amorphous SiO2 film surface with an areal OH density of 4.1/nm², bis(cyclopentadienyl)dihydridomolybdenum adsorbed on a full inhibitor layer of (dimethylamino)trimethylsilane (bound by SiMe3(NMe2) + H* → SiC3H9* + C2H7N; 2.8 per nm²), less one molecule per cell,, 1.45 nm² cell, gas at 10 Pa by transition-state theory on optB88-vdW//r²SCAN+rVV10 (remark: not checked against measurements; one patch of a glass that a learned potential made; the slab has a lower form; with estimated vibrations) -> log10 of the equilibrium fractional coverage by the intact molecule, ignoring reactions (250 °C) -5.0